Crystal	Space group	Functional	Result
Na3HO	#221	r2SCAN	ρ 1.65 g/cm3; signed distance to the hull of all other phases (positive above) 110 meV atom⁻¹; atomization energy per atom 2.50 eV atom⁻¹
HgPt3	#123	PBEsol	ρ 20.30 g/cm3; Fermi-level density of states 1.27 per eV per atom